RbTlBiBr6 [P312, No. 149]
functional: DFT-HSE06
calculated band gap Eg: 0.72 eV

CaYMg14 [P-6m2, No. 187]
functional: DFT-r2SCAN
real part of the dielectric function at 633 nm: -24
imaginary part of the relative permittivity at 633 nm: 11

HoAgZrS4 [Imma, No. 74]
functional: DFT-r2SCAN
hole eff. mass (a direction): 0.28 mₑ
hole eff. mass (c direction): 0.79 mₑ
b-axis hole mass mh,b: 2.2 mₑ

Co3ZnB2 [C2/m, No. 12]
functional: DFT-r2SCAN
resistivity × MFP, worst axis: 86.8 ×10⁻¹⁶ Ω m²

IrSCl [P3m1, No. 156]
functional: r2SCAN+rVV10 shifted to the HSE06 gap
direct absorption onset at α = 1 μm⁻¹: 2.87 eV
calculated offset of the absorption onset above the band gap: 0.19 eV
direct absorption onset at α = 10 μm⁻¹: 2.98 eV
direct absorption coefficient at 589 nm: 0.00 per μm
ideal PCE at 0.5 μm absorber thickness (direct transitions only): 5.7 %

AgScP2O7 [C2]
functional: DFT-r2SCAN
P–O nearest-neighbor distance: 1.51 Å
Sc–O nearest-neighbor distance: 2.09 Å
Ag–O nearest-neighbor distance: 2.33 Å

MnTiTe4 [P2/m, No. 10]
functional: r2SCAN+rVV10
Mn atomic magnetic moment μ(Mn): 3.67 μB
Ti atomic magnetic moment μ(Ti): 0.21 μB

Ruddlesden-Popper Sr3Fe2O6 [I4/mmm]
functional: r2SCAN+U shifted to the HSE06 gap
n∞: 2.01
ε_inf: 4.06
optical constant n at 589 nm: 2.08
birefringence Δn at long wavelengths: 0.073
birefringence at a wavelength of 589 nm: 0.097
νd: 19

Ba3SbP [P2_1/c, No. 14]
functional: r2SCAN+rVV10
electron effective mass: 1.10 mₑ

Pd5AuH4 [C2/m, No. 12]
functional: DFT-r2SCAN
Pd–H nearest-neighbor distance: 1.74 Å
Pd–Au nearest-neighbor distance: 2.87 Å

Cs3SrAg2(SCN)7 [I-42m, No. 121]
functional: DFT-r2SCAN
conduction-band density-of-states effective mass: 3.3 mₑ
electron effective density of states (Nc) at room temperature: 1.5e+20 cm⁻³
ΔE to next CB: 0.04 eV
hole mass: 6.4 mₑ
hole density-of-states effective mass: 9.0 mₑ
Nv at room temperature: 6.7e+20 cm⁻³

CaYP7O20 [C2/c]
functional: DFT-r2SCAN
formation energy from the elements: -2.59 eV per atom